Simulation summary

* SrMg5TeSe5 (P1): hybrid DFT (HSE06) mass per unit volume 4.393 g/cm3, average nearest-neighbor distance ⟨dNN⟩ 2.718 Å, unit cell dimension a 6.942 Å, length of lattice vector b 6.957 Å, c 6.976 Å, average distance between Te and its 6 nearest neighbours 2.955 Å
* monoclinic Cu2HfS3 (C2/m): DFT (PBEsol) (remark: doubtful) hole effective mass (harmonic mean over directions) 0.924 m0
* Ge3SSeTe (Cm), (010) surface, 4.0 Å film: DFT-LDA conduction band minimum below the vacuum level 4.05 eV
* monoclinic TiAlV2C4 (C2/m): DFT (r2SCAN) minimum interatomic distance 2.059 Å
* tetragonal Ca2ZnGa4Al3 (P-4m2): DFT (r2SCAN) electronic density of states near the Fermi level (within about 0.4 eV) 0.210 states/eV per atom
* hexagonal Ti2ZnAl3 (P63/mmc): hybrid DFT (HSE06) electronic density of states near the Fermi level (within about 0.4 eV) 0.456 states/eV per atom
* Ga2AlNP2 (I-4m2), (100) surface, 5.5 Å film: SOGGA theoretical VBM–CBM gap 0.25 eV
* rhombohedral In3GaP2Sb2 (R3m), (11-20) slab, 10.8-Å-thick slab: r2SCAN+D3(BJ)-ATM γ_surf 0.62 J/m²
* monoclinic Sr3RuC4 (C2/m), (010) slab, 9.4-Å-thick slab: r2SCAN+SOC theoretical VBM–CBM gap 0.00 eV
* trigonal MgPb2S2Se (P3m1), antimony dopant on a selenium site (Sb_Se), 1 in every 4 substituted: r2SCAN+rVV10 substitution energy 2.71 eV
* rhombohedral Co4NiCu2 (R3m), (11-20) slab, 6.1-Å-thick slab: r2SCAN+rVV10 electronic density of states near the Fermi level (within about 0.2 eV) 0.673 states/eV per atom, spin polarization near EF -58.12 %, maximum spin magnetic moment on a single atom 2.124 μB
* cubic AuInSb (F-43m): OFR2 electronic density of states near the Fermi level (within about 0.4 eV) 0.531 states/eV per atom
* K2CdGeSe4, thin (100)-oriented layer, film thickness ~8 Å, plane indexed on the ordered lattice: DFT (r2SCAN) IP 5.67 eV
* tetragonal MgPtIn (I4mm), (100) slab, 8.7-Å-thick slab: DFT-LDA electronic density of states near the Fermi level (within about 0.2 eV) 0.361 states/eV per atom
* trigonal MgHg2Te3 (P3m1), phosphorus dopant on a tellurium site (P_Te) (site 3 of 6), 1 in every 18 substituted: DFT (PBEsol) substitution energy 1.13 eV
* monoclinic La2Lu2Co2Sn5 (Cm): SCAN+rVV10 (remark: doubtful: it includes the strain energy of another functional's geometry) heat of formation -0.59 eV atom⁻¹
* tetragonal FeBiO4 (I41md), (110) slab, 4.8-Å-thick slab: DFT (r2SCAN) theoretical VBM–CBM gap 0.50 eV
* orthorhombic MgZn2Te3 (Cmc21), (010) slab, 11.4-Å-thick slab: HISS theoretical Eg^dir 3.023 eV
* trigonal La3P2S (P-3m1), neutral phosphorus-on-sulfur antisite defect (P_S), 54 atoms per supercell, pure elements as reference: DFT (PBEsol) defect formation enthalpy ΔHf 1.44 eV
* tetragonal Sr4Pd6Zn2Al7Ga (I-42m): DFT (r2SCAN) electronic density of states near the Fermi level (within about 0.4 eV) 0.511 states/eV per atom, energy of mixing ΔE_mix (reference states: Sr2Pd3ZnGa4 and Sr2Pd3ZnAl4, both in space group P-4m2) 6.589 meV atom⁻¹
* Sn3Ge5Te8 (Cm): r2SCAN+rVV10 (remark: doubtful: it includes the strain energy of another functional's geometry) heat of formation -0.09 eV atom⁻¹
* Sr3Sn5 (Cmcm), In substituting for Sn (11-fold site), 1 in 20: DFT (r2SCAN) electronic density of states near the Fermi level (within about 0.4 eV) 0.391 states/eV per atom
* thortveitite-type Ca2As2O7 (C2/m), P substituting for As, 1 in 6: DFT (PBEsol) theoretical largest spacing between adjacent energy levels near the Fermi level 3.719 eV, theoretical HOMO-LUMO gap 3.719 eV
* orthorhombic Ru2Co2NiAl5 (Amm2), (010) slab, 8.1-Å-thick slab: DFT (PBEsol) work function Φ 4.85 eV